Computed values

According to DFT-r2SCAN, LiCu(SO4)F in C2/c has a mean on-site force constant Φ$_{ii}$ of Li of 39 N/m, a mean on-site force constant Φ$_{ii}$ of Cu of 213 N/m, a mean on-site force constant Φ$_{ii}$ of S of 1216 N/m, a mean on-site force constant Φ$_{ii}$ of O of 370 N/m and a mean on-site force constant Φ$_{ii}$ of F of 111 N/m.
According to r²SCAN + SOC, CaCd$_2$As$_2$ in P-3m1, No. 164 (remark: The undoped crystal's own electrons and holes change the coefficient by 10 μV/K or more up to 10¹⁸ per cm³ at 900 K, and the second set's often at heavier doping and lower temperature too. Those values hang on the gap, and on giving electrons and holes the same relaxation time. r2SCAN usually makes a gap too narrow. HSE06 gives these bands a gap of 0.87 eV) has an intrinsic Seebeck coefficient at 600 K with DOS scattering of -565 μV K⁻¹ and an intrinsic Seebeck coefficient at 900 K with DOS scattering of -380 μV K⁻¹.
According to r²SCAN+rVV10, CrTeSe$_4$ in P2/m, No. 10 (T/K = 300) has a frequency at 50% cumulative lattice thermal conductivity for 100 nm grains of 61 cm^-1 and a frequency at 90% cumulative lattice thermal conductivity for 100 nm grains of 125 cm^-1.
According to r²SCAN + SOC, electron carriers in RuFeTe4 in P2/m, monoclinic (remark: The undoped crystal's own electrons and holes change the coefficient by 10 μV/K or more up to 10¹⁹ per cm³ at 600 K and up to 10²⁰ at 900 K, and the second set's often at heavier doping and lower temperature too. Those values, of which some even have their sign reversed, hang on the gap, and on giving electrons and holes the same relaxation time. r2SCAN usually makes a gap too narrow) has an absolute Seebeck coefficient S(T = 600 K) at doping level N = 1e+18 cm⁻³ of 50 μV K⁻¹, an absolute Seebeck coefficient S(T = 600 K) at doping level N = 1e+19 cm⁻³ of -406 μV K⁻¹, an absolute Seebeck coefficient S(T = 600 K) at doping level N = 1e+20 cm⁻³ of -322 μV K⁻¹ and an absolute Seebeck coefficient S(T = 600 K) at doping level N = 1e+21 cm⁻³ of -165 μV K⁻¹.